* B2NP (space group C2/m): r2SCAN+rVV10 effective mass of electrons 0.28 m₀
* monoclinic Ge3SSe3Sn (space group Pm, #6), [001] axis strained uniaxially by +3%: rev-vdW-DF2 effective mass of electrons 0.26 m₀
* monoclinic Cd6S2Se3Te (space group C2, #5): GGA-PBEsol effective mass of electrons 0.06 m₀
* Mg2TlAlCl8 (space group Cmmm), at 1 GPa: PBE+D3 effective mass of electrons 0.57 m₀
* α-quartz GeO2 (space group P3_221, #154), ε_biax = +1.5% in the (11-20) plane: GGA-PBE effective mass of electrons 0.43 m₀
* trigonal MoSe7TeW3 (space group P3m1, #156): GFN1-xTB (tight binding) effective mass of electrons 0.64 m₀
* monoclinic HfN2OSi (space group Cc, #9): optB88-vdW effective mass of electrons 0.81 m₀
* monoclinic Al3InO6 (space group Cm, #8), (100) plane strained biaxially by -2.25%, remaining dimensions unchanged: WC effective mass of electrons 0.36 m₀
* orthorhombic Mg5O6Zn (space group Cmmm, #65), P = 7.5 GPa: optB88-vdW effective mass of electrons 0.34 m₀
* rhombohedral GeSi9 (space group R3m, #160): GFN1-xTB (tight binding) effective mass of electrons 0.38 m₀
* trigonal InN3Sc2 (space group P3m1, #156), at the lattice parameters of InGa2N3: GGA-PBEsol effective mass of electrons 0.33 m₀
* orthorhombic GeHf2O8Si (space group Cmm2, #35), shear strain of +1.8% between the [001] and [100] directions: GGA-PBE effective mass of electrons 0.66 m₀